MnPS3 (R-3, rhombohedral) by r2SCAN+rVV10 -> elastic stiffness constant C15 2.7 GPa
Ba2O(SO4) (C2/m, monoclinic) by r²SCAN -> elastic stiffness constant C11 68.9 GPa, elastic stiffness constant C12 30.3 GPa, elastic stiffness constant C13 16.6 GPa, elastic stiffness constant C22 74.9 GPa, elastic stiffness constant C23 17.9 GPa, elastic stiffness constant C33 55.8 GPa
ZnGeAsP (Cc, monoclinic) by r²SCAN -> elastic stiffness constant C46 -0.3 GPa
Mn4GaAl (P-1, triclinic) by r²SCAN -> elastic stiffness constant C11 204 GPa, elastic stiffness constant C12 51.0 GPa, elastic stiffness constant C13 12.6 GPa, elastic stiffness constant C22 149 GPa, elastic stiffness constant C23 48.3 GPa, elastic stiffness constant C33 187 GPa
Sc11Nb3O24 (P1) by r²SCAN -> elastic stiffness constant C44 59.8 GPa, elastic stiffness constant C55 75.7 GPa, elastic stiffness constant C66 76.8 GPa, elastic stiffness constant C14 1.8 GPa, elastic stiffness constant C15 -12.5 GPa, elastic stiffness constant C16 8.0 GPa
Ti9In3O2 (C2, monoclinic) by r²SCAN (remark: elastically unstable) -> elastic stiffness constant C44 14.9 GPa, elastic stiffness constant C55 63.7 GPa, elastic stiffness constant C66 49.3 GPa, elastic stiffness constant C15 18.0 GPa, elastic stiffness constant C25 -22.3 GPa, elastic stiffness constant C35 6.7 GPa
Zr4NiSi4 (C2/m, monoclinic) by r²SCAN -> elastic stiffness constant C46 -7.4 GPa
Sr4Bi2S (Cmce, orthorhombic) by r2SCAN+rVV10 -> elastic stiffness constant C44 17.8 GPa, elastic stiffness constant C55 31.0 GPa, elastic stiffness constant C66 15.5 GPa
C14H32Br6P2Se (P-1, triclinic) by r2SCAN+rVV10 -> elastic stiffness constant C11 29.1 GPa, elastic stiffness constant C12 7.5 GPa, elastic stiffness constant C13 7.4 GPa, elastic stiffness constant C22 20.1 GPa, elastic stiffness constant C23 8.5 GPa, elastic stiffness constant C33 35.8 GPa
Rb3Os2Br9 (P63/mmc) by r2SCAN+rVV10 -> elastic stiffness constant C11 35.1 GPa, elastic stiffness constant C12 12.8 GPa, elastic stiffness constant C13 8.6 GPa, elastic stiffness constant C33 34.9 GPa, elastic stiffness constant C44 6.4 GPa
Rb2Nb3Cl9 (C2/m, monoclinic) by r2SCAN+rVV10 -> elastic stiffness constant C44 2.2 GPa, elastic stiffness constant C55 6.0 GPa, elastic stiffness constant C66 5.3 GPa, elastic stiffness constant C15 2.6 GPa, elastic stiffness constant C25 -2.1 GPa, elastic stiffness constant C35 2.1 GPa
Ca3Pt3Zn (Cmcm, orthorhombic) by r²SCAN -> elastic stiffness constant C11 123 GPa, elastic stiffness constant C12 56.6 GPa, elastic stiffness constant C13 58.7 GPa, elastic stiffness constant C22 108 GPa, elastic stiffness constant C23 63.2 GPa, elastic stiffness constant C33 118 GPa
Cs2V4O9 (P42/m, tetragonal) by r2SCAN+U -> elastic stiffness constant C16 6.6 GPa
AgCu2F5 (Cmcm, orthorhombic) by r²SCAN -> elastic stiffness constant C44 5.3 GPa, elastic stiffness constant C55 37.5 GPa, elastic stiffness constant C66 7.4 GPa
Y5Ni2Au (I4/mcm) by r²SCAN -> elastic stiffness constant C11 77.1 GPa, elastic stiffness constant C12 77.0 GPa, elastic stiffness constant C13 56.6 GPa, elastic stiffness constant C33 80.4 GPa, elastic stiffness constant C44 15.6 GPa, elastic stiffness constant C66 10.6 GPa
Ca2ZrTiSi2O10 (P-1, triclinic) by r²SCAN -> elastic stiffness constant C24 24.5 GPa, elastic stiffness constant C25 14.0 GPa, elastic stiffness constant C26 -25.0 GPa, elastic stiffness constant C34 -11.4 GPa, elastic stiffness constant C35 2.2 GPa, elastic stiffness constant C36 -5.1 GPa